Computed values

Crystal	Symmetry	Case	Method	Remark	Result
α-quartz SiO2	P3221	N on O's site next to P on Si's site, charge 0, C1 symmetry, local vibrational mode: the 2nd highest of 3, mostly of atoms other than the defect's N and P, in a phonon gap	DFT (r2SCAN)	its lab check passed, but had no case like this	harmonic isotopic shift on replacing ¹⁶O with ¹⁸O at a site 1.58 Å from the defect's P -27.5 cm^-1
amorphous form of InGaZnO4	-	Zn atom (bonded to 4 O; 3.97 Å from the defect) at an O vacancy (charge 0; the missing O was bonded to 1 In, 1 Ga and 1 Zn; nearest metals In at 1.4 Å, Ga at 1.6 Å, Zn at 2.3 Å, Zn at 2.8 Å and Zn at 3.0 Å)	DFT (r2SCAN)	such values missed their lab check; a learned potential made the glass	C_Q (e²qQ/h) of ⁶⁷Zn -26.7 MHz; quadrupolar asymmetry 0.69
monoclinic HfO2(-111) hydroxylated to 2.3 bridged and 2.3 terminal OH groups/nm²	-	C atom (bonded to H and 2 C; one of 5 alike) of intact adsorbed benzaldehyde, adsorbed at a surface density of 0.76 × 10¹⁴ per cm²	r2SCAN ΔSCF on r2SCAN+rVV10 geometries	not checked against measurements	core-level C 1s binding-energy shift (relative to C bonded to H and 2 C in gaseous benzaldehyde, 1.39 and 1.39 Å from its heavy neighbours) -0.10 eV; initial-state part of the C 1s shift (relative to C bonded to H and 2 C in gaseous benzaldehyde, 1.39 and 1.39 Å from its heavy neighbours) 0.95 eV; final-state (screening) part of the C 1s shift (relative to C bonded to H and 2 C in gaseous benzaldehyde, 1.39 and 1.39 Å from its heavy neighbours) -1.05 eV